DFT results

We ran OFR2 on Zn4Mg6Ba (P-6m2, #187) and found that its density of states within about 0.4 eV of the Fermi level is 0.412 states/eV per atom.

When the (010) facet of In2CaSr2As4 (C2/m, #12) (8.5-Å-thick slab) is calculated with GGA-PBEsol, the surface energy is 0.8 J/m².

When a (110) film of ScAuZnAl (about 9 Å thick, with Hg for the outermost Zn) is calculated with WC, the work function is 3.9 eV.

We ran LDA on PtFe2B2 (P4/mbm, #127) and found that its density of states within about 0.4 eV of the Fermi level is 0.846 states/eV per atom, its spin polarisation near the Fermi level is -29.27 % and its largest spin moment on one atom is 1.871 μB.